DFT results

Task: estimate the HSEsol result for the (100) In2GaAs2Sb surface (I-4m2) (4.3 Å thin film).
Answer: calculated energy band gap 1.24 eV

Task: estimate the PBEsol+DMFT result for Ti2N (P-31m).
Answer: calculated energy band gap 0.00 eV

Task: estimate the r2SCAN meta-GGA result for the (100) Al3PAsSb surface (C222_1) (8.7 Å thin film).
Answer: calculated energy band gap 0.00 eV

Task: estimate the HSE06+D3 result for Sb2ScBiSe3Te3 (Pm).
Answer: calculated energy band gap 1.04 eV

Task: estimate the HSE06 hybrid DFT result for the (100) surface of Ta2RuSi2 (C2/m) (8.6 Å film).
Answer: calculated energy band gap 0.00 eV

Task: estimate the r2SCAN meta-GGA result for the (010) PtSeTe surface (C2/m) (9.9 Å thin film).
Answer: calculated energy band gap 0.00 eV

Q: What does vdW-DF3-opt1 give for the (11-20) SrNiAl2 surface (R3m) (6.3 Å thin film)?
A: The calculated energy band gap is 0.00 eV.

Q: What does HSE06 hybrid DFT give for the (110) ZrPd2In surface (Fm-3m) (4.6 Å thin film)?
A: The calculated energy band gap is 0.00 eV.
In the lab, bulk ZrPd2In (Heusler, Fm-3m) shows a band gap of 0 eV (a metal, no gap).

Task: estimate the HSE06 hybrid DFT result for MgScPd6 (P4/mmm).
Answer: calculated energy band gap 0.00 eV

Task: estimate the DFT (PBEsol) result for the (010) La2AlSi surface (Pmc2_1) (18.2 Å thin film).
Answer: calculated energy band gap 0.00 eV

Q: What does DFT (PBEsol) give for the (10-10) YbAuSb surface (P6_3mc) (12.1 Å thin film)?
A: The calculated energy band gap is 0.00 eV.

Q: What does optB88-vdW give for SrLaCuSe3 (P2_1/m)?
A: The calculated energy band gap is 0.82 eV.

Task: estimate the HSE12 result for the (10-10) surface of Au2Cu3InSn6 (P-3m1) (7.4 Å film).
Answer: calculated energy band gap 0.00 eV

Task: estimate the MS1 result for Li2AlGaSe4 (Pc).
Answer: calculated energy band gap 2.96 eV

Task: estimate the TM result for KReCl6 (Fm-3m).
Answer: calculated energy band gap 0.00 eV

Task: estimate the HSE06 hybrid DFT result for the (110) Sr4Mg3Al surface (P4/mmm) (11.4 Å thin film).
Answer: calculated energy band gap 0.00 eV